DFT results

ωB97M-V//ωB97X-D3(BJ) gives the gas-phase dissociation AlF3(py)⁺ → AlF3 + pyridine⁺ (py: pyridine) (remark: not checked against measurements) a ΔE_diss(0 K) of 0.39 eV. ωB97M-V//ωB97X-D3(BJ) predicts that the unimolecular decomposition TaCl4(O2CH)⁻ → Cl + TaCl3(O2CH)⁻ in vacuum (remark: not checked against measurements; a ground state's spin is unsure) has a ΔE_diss(0 K) of 4.63 eV. ωB97M-V//ωB97X-D3(BJ) gives the gas-phase dissociation BCl(OtBu)⁺ → B(OtBu) + Cl⁺ (remark: not checked against measurements) a ΔE_diss(0 K) of 10.06 eV. ωB97M-V//ωB97X-D3(BJ) gives the gas-phase dissociation BHMe⁻ → BH + CH3⁻ (remark: not checked against measurements) a ΔE_diss(0 K) of 3.55 eV. ωB97M-V//ωB97X-D3(BJ) predicts that the gas-phase dissociation SiMe(CF3)⁻ → SiMe + CF3⁻ (remark: not checked against measurements) has a ΔE_diss(0 K) of 2.68 eV. ωB97M-V//ωB97X-D3(BJ) gives the unimolecular decomposition PtI3⁻ → I + PtI2⁻ in vacuum (remark: not checked against measurements; includes a large, rough spin-orbit shift) a ΔE_diss(0 K) of 1.53 eV. ωB97M-V//ωB97X-D3(BJ) gives Cl loss from ZrClBr3⁺ to give ZrBr3⁺ in the gas phase (remark: not checked against measurements) a ΔE_diss(0 K) of 2.17 eV. ωB97M-V//ωB97X-D3(BJ) predicts that the Be + Cl⁻ dissociation channel of gas-phase BeCl⁻ (remark: not checked against measurements) has a ΔE_diss(0 K) of 1.50 eV. ωB97M-V//ωB97X-D3(BJ) predicts that the gas-phase dissociation SbMe2(NHMe)⁺ → SbMe(NHMe) + CH3⁺ (remark: not checked against measurements) has a ΔE_diss(0 K) of 4.61 eV. ωB97M-V//ωB97X-D3(BJ) predicts that the Mg(SH)⁺ + SH dissociation channel of isolated Mg(SH)2⁺ (remark: not checked against measurements) has a ΔE_diss(0 K) of 1.48 eV. ωB97M-V//ωB97X-D3(BJ) predicts that anion dissociation (OsOCl4⁻ → OsOCl3 + Cl⁻, gas phase) (remark: not checked against measurements) has a ΔE_diss(0 K) of 2.63 eV. ωB97M-V//ωB97X-D3(BJ) gives the gas-phase dissociation Si(CF3)⁺ (rearranged) → Si + CF3⁺ (remark: not checked against measurements) a ΔE_diss(0 K) of 5.47 eV.